DFT results

Crystal & Case & Theory & d(Ga–O_carboxyl) [angstrom] & Shortest Ga–O_w bond distance [angstrom] & Maximum Ga–O(water) bond length [angstrom] \\
\hline
monocation [Ga(C2H3O2)2(H2O)4]⁺ in water solution & octahedral, singlet, ligand bound by 2 carboxyl O; ligand, in any protonation state: acetate & B3LYP-D4/C-PCM with no outer waters & 1.941 & 2.011 & 2.056 \\